Simulation summary

r2SCAN+D3(BJ)-ATM predicts that Cu on the Mg site in Mg2AgAlS4 (space group I-42m) (1 in every 10 substituted) has a net spin magnetization integrated over the cell of 1 μ_B and a maximum spin magnetic moment on a single atom of 0.385 μ_B.